{"compound": "NbTcO6", "space_group": "R3", "method": "r2SCAN+rVV10", "magnetization M [μ_B/atom]": 0.00}
{"compound": "Ag2IF·H2O", "space_group": "P21", "method": "r2SCAN+D4", "magnetization M [μ_B/atom]": 0.00}
{"compound": "InHgMg4", "space_group": "P4/mmm", "method": "DFT-r2SCAN", "magnetization M [μ_B/atom]": 0.00}
{"compound": "MoGaB", "space_group": "Cmcm", "method": "DFT-r2SCAN", "magnetization M [μ_B/atom]": 0.00}
{"compound": "LaBi3", "space_group": "Pm-3m", "method": "DFT-PBEsol", "magnetization M [μ_B/atom]": 0.00}
{"compound": "Ag3RbCs2Sb2", "space_group": "R-3m", "method": "DFT-r2SCAN", "magnetization M [μ_B/atom]": 0.00}
{"compound": "CuNaAs", "space_group": "P63/mmc", "method": "DFT-PBE", "magnetization M [μ_B/atom]": 0.00}
{"compound": "TaHgS2", "space_group": "P63/mmc", "method": "rev-vdW-DF2", "magnetization M [μ_B/atom]": 0.00}